Q: What does Stillinger-Weber (force field) give for Zn4SeSTe2 [Ama2]?
A: The bulk elastic modulus is 85 GPa.

Task: estimate the PET-MAD-S 1.6 (machine-learned potential) result for Al13C2 [R-3m].
Answer: bulk elastic modulus 69 GPa